Calculated properties

| crystal | space group | case | functional | formation energy per atom [eV atom⁻¹] | measured |
|---|---|---|---|---|---|
| Cs2CaYbF6 | Fm-3m | - | PBE | -3.4 | - |
| monoclinic CuMnO<sub>5</sub>S | C2/m | - | r²SCAN | -1.4 | - |
| monoclinic PdCl<sub>2</sub> | C2/m | spin polarization neglected | r²SCAN+rVV10 | -0.7 | PdCl2 (phase not stated): formation enthalpy = -199 kJ/mol (298 K) |
| tetragonal Ag<sub>4</sub>NaCsTe<sub>3</sub> | P4/mmm | - | r²SCAN+rVV10 | -0.5 | - |
| TmAu3 | P63/mmc | - | PBE | -0.7 | - |
| LaAuAl | P63/mmc | - | r²SCAN | -0.8 | - |
| Cs2CaSi4 | Cmcm | - | r²SCAN | -0.1 | - |
| Heusler GaTaRu<sub>2</sub> | Fm-3m | - | r²SCAN | -0.7 | - |
| NaFeO2 | R3 | - | r²SCAN+U | -1.7 | NaFeO2 (phase not stated): formation enthalpy = -1.7237 eV/atom (298 K) |
| monoclinic Cm<sub>3</sub>O<sub>2</sub>Cl<sub>5</sub> | P2<sub>1</sub>/m | - | r²SCAN+rVV10 | -3.0 | - |
| cubic PtRhGd<sub>2</sub> | Fm-3m | - | r²SCAN | -1.0 | - |
| monoclinic Cu<sub>4</sub>Ni<sub>7</sub>Mn<sub>5</sub>Ge<sub>4</sub> | C2 | - | r²SCAN | -0.2 | - |
| rhombohedral Cr<sub>3</sub>MgO<sub>6</sub> | R3 | - | r²SCAN | -2.5 | - |
| hexagonal WVRbBr<sub>6</sub> | P-6m2 | - | r²SCAN+U+rVV10 | -1.1 | - |
| monoclinic MnF<sub>3</sub> | C2/m | - | r²SCAN+U | -2.7 | MnF3 (C2/c): formation enthalpy = -1071 kJ/mol, or -2.775 eV/atom (298.15 K) |
| tetragonal AlCoMnV | P4<sub>2</sub>/mmc | - | PBE | -0.4 | - |